Computed values

WC in P-6m2, Co on C's site
functional: RPBE on r2SCAN geometries
remark: not checked against measurements
solution energy (against bulk Co and diamond): 5.62 eV